DFT results

| compound | case | theory | remark | trap energy ET − EV for the 0/-1 transition, with EV of 4H-SiC [eV] | trap energy ET − EV for the -1/-2 transition, with EV of 4H-SiC [eV] |
|---|---|---|---|---|---|
| Si dangling bond (backed by three C) with B in place of the Si near the interface of nitrided SiO2 on the polar faces of 4H-SiC | 0.7 Å into 4H-SiC from interface 1, Si face (0001) of 4H-SiC against nitrided SiO2 | HISS | one site in one model; one charge is only metastable; the same calculation in HSE06 missed its lab check | 3.71 | 4.35 |